r2SCAN gives HfGe (Fm-3m) an energy of formation of -0.69 eV/atom.

HSE06+D3 gives Sc15In16HfS48 (P1) an energy of formation of -1.40 eV/atom.